Calculations on the removal of one surface atom as GeCl2(g) on germanium (100) surface, initially bare with p(2×2) buckled dimers, with 4.7 × 10¹⁴ Cl atoms/cm² adsorbed (1.28 nm² slab cell) with rev-vdW-DF2//r2SCAN+rVV10 (remark: not checked against measurements; an upper bound) yield an energy of removal at the most favourable site found, using surface ligands where any are needed of 2.66 eV.
With RPBE//r2SCAN+rVV10, we obtain for the removal of one surface atom as CuH(g) on initially unpassivated copper (100) surface with hydrogen adsorbed to an areal density of 1.0 atoms/nm² (1.01 nm² slab cell) (remark: not checked against measurements; an upper bound) an energy of removal at the most favourable site found, using surface ligands where any are needed of 2.92 eV.
With r2SCAN+rVV10, we obtain for the removal of one surface atom as Al(g) on initially bare Al(100), after adsorbing 6.3 H per nm² (1.27 nm² cell) (remark: not checked against measurements; an upper bound) an energy of removal at the most favourable site found, using surface ligands where any are needed of 4.41 eV.
Calculations on the removal of one surface atom as TiCl2(g) on initially clean (100) surface of TiN after 5.6 N per nm² have each been replaced by 3 Cl (0.71 nm² slab cell) with r2SCAN+rVV10 (remark: not checked against measurements; a rebuilt layer, which a real surface needn't reach; an upper bound) yield an energy of removal at the most favourable site found, using surface ligands where any are needed of 3.15 eV.
With RPBE//r2SCAN+rVV10, we obtain for the removal of one surface atom as ZnF2(g) on hydroxylated wurtzite ZnO(0001) carrying 5.6 μ-OH per nm², after 7.4 HF per nm² were adsorbed (1.08 nm² slab cell) (remark: not checked against measurements; a rebuilt layer, which a real surface needn't reach; an upper bound; the polar slab has an unscreened field) an energy of removal at the most favourable site found, using surface ligands where any are needed of 1.83 eV.
Calculations on the removal of one surface atom as AsCl3(g) on initially unpassivated GaAs(110) with chlorine adsorbed to an areal density of 3.0 atoms/nm² (1.35 nm² slab cell) with r2SCAN+rVV10 (remark: not checked against measurements; a rebuilt layer, which a real surface needn't reach; an upper bound) yield an energy of removal at the most favourable site found, using surface ligands where any are needed of 5.35 eV.
With HSE06//r2SCAN+rVV10, we obtain for the removal of one surface atom as ZrF4(g) on rearranged form of fluorinated monoclinic ZrO2(-111), with F, after replacing 4.5 O per nm² by 2 F each (1.33 nm² cell) (remark: not checked against measurements; a rebuilt layer, which a real surface needn't reach; an upper bound) an energy of removal at the most favourable site found, using surface ligands where any are needed of 1.35 eV.
Calculations on the removal of one surface atom as H2O(g) on rearranged form of amorphous SiO2 with OH, after adsorbing 4.1 HF per nm² (1.45 nm² cell) with rev-vdW-DF2//r2SCAN+rVV10 (remark: not checked against measurements; a rebuilt layer, which a real surface needn't reach; an upper bound; one patch of a glass that a learned potential made) yield an energy of removal at the most favourable site found, using surface ligands where any are needed of 0.69 eV.